HISS gives MgGd3AlS7 [P63] a calculated widest gap near the Fermi level of 3.783 eV, a calculated gap between filled and empty levels of 3.783 eV and a largest spin moment on one atom of 7.013 μB.
HISS+SOC predicts that the (010) surface of MgCdZn3Te5 [Cm] (4.4 Å film) has a calculated band gap of 3.36 eV.
r²SCAN+SOC gives a tetragonal HfNbSnTi(110) slab [P4mm] (9.9 Å film) (remark: doubtful: it includes the strain energy of another functional's geometry) a surface energy of 1.63 J/m2.
r2SCAN predicts that a substitutional Al impurity at the Co site (AlCo) in orthorhombic CoFe6Pt [Pmmm] (1 in 4) has a substitution energy of 0.02 eV.
r²SCAN+rVV10 predicts that trigonal CrKO8S2 [P-3] has a largest spin moment on one atom of 2.563 μB.
r²SCAN+D3(BJ) gives a neutral Hf vacancy (VHf) (next to 2 S and 4 Se) in triclinic Hf4SSe4Te3 [P1] (24-atom cell) (remark: doubtful: the cell, or its vacuum, may be too small for this result) a mean outward shift of the defect site's first shell of neighbours of 0.110 Å and a largest shift of a host atom of 0.692 Å.
r2SCAN predicts that a neutral Te-on-Cd antisite defect (TeCd) in orthorhombic CdSTe2Zn2 [C222] (24-atom cell) has a mean outward shift of the defect site's first shell of neighbours of 0.158 Å and a largest shift of a host atom of 0.263 Å.
HSE06 gives a substitutional Hf impurity at the La site (HfLa) in orthorhombic LaNi4Si [Cmmm] (1 in 6) a substitution energy of 0.19 eV.
mBEEF gives trigonal Pt2Si [P31m] a density of states within about 0.4 eV of the Fermi level of 0.209 states/eV per atom.
PBEsol predicts that a monoclinic Bi2CaIn3(001) slab [C2/c] (17.9 Å film) has a mean distance to the nearest neighbour of 3.102 Å, a distance between the film's outermost nuclei of 16.08 Å and a shortest distance between two atoms of 2.953 Å.
OFR2 predicts that a substitutional Bi impurity at the Nb site (BiNb) in trigonal NbS [P3m1] (1 in 18) (remark: doubtful: it includes the strain energy of another functional's geometry) has a substitution energy of 4.35 eV.
BEEF-vdW predicts that the (100) surface of Ba2HfS2Se2 [I4/mmm] (12.3 Å film) (remark: doubtful: it includes the strain energy of another functional's geometry) has a surface energy of 0.57 J/m2.
r²SCAN+SOC gives rhombohedral F6FrRu [R-3m] a net moment of 0.37 μB/atom.
r2SCAN gives a neutral As vacancy (VAs) in a sheet of AsS6Sb3 (40-atom cell, from the pure elements) (remark: doubtful: it includes the strain energy of another functional's geometry) a defect formation energy of 1.30 eV.
PET-OMat-S (machine-learned potential) gives CaLa4N4 [I4/m] (remark: without LO-TO splitting) a top optical phonon of 397 cm-1.
MACE-MPA-0 (machine-learned potential) gives rhombohedral Hf3S8Ti [R-3m] a shear modulus (Hill average) of 29.62 GPa, a Young's modulus (Hill average) of 74.23 GPa, a highest zone-centre vibration of the computed cell of 333.4 cm⁻¹, an energy of mixing from TiS2 and HfS2 in the Fd-3m structure of 4.186 meV/atom, a Poisson's ratio (Hill average) of 0.253 and a longitudinal speed of sound in a polycrystal of 4.170 km/s.
LDA predicts that a neutral Te vacancy (VTe) (site 6 of 9) in triclinic Bi3SbSc2Te9 [P1] (30-atom cell) has a calculated widest gap near the Fermi level of 0.476 eV and a calculated gap between filled and empty levels of 0.476 eV.
PBEsol gives a tetragonal NiRh8(110) slab [I4/mmm] (16.9 Å film) a density of states within about 0.2 eV of the Fermi level of 1.628 states/eV per atom.
HISS predicts that a tetragonal La5SSe4(100) slab [I4/mmm] (8.5 Å film) has a work function of 2.30 eV.
PBEsol+SOC predicts that an orthorhombic B4RuU(010) slab [Cmmm] (4.7 Å film) (remark: doubtful: it includes the strain energy of another functional's geometry) has a surface energy of 3.20 J/m2.
r2SCAN predicts that a tetragonal CaGa2Pt2(100) slab [P4/nmm] (6.1 Å film) has a work function of 3.89 eV.
HSE06 predicts that a neutral Ge-on-P antisite defect (GeP) in tetragonal Fe2GePY [I4mm] (25-atom cell, from the pure elements) (remark: doubtful: it includes the strain energy of another functional's geometry) has a defect formation energy of 1.81 eV.
rev-vdW-DF2 predicts that a substitutional Ge impurity at the Te site (GeTe) in NiAs-type PdTe (1 in 16) has a density of states within about 0.4 eV of the Fermi level of 0.529 states/eV per atom.
r²SCAN+SOC predicts that an orthorhombic Ca6GaZn5(010) slab [Cmmm] (7.6 Å film) has a calculated band gap of 0.00 eV.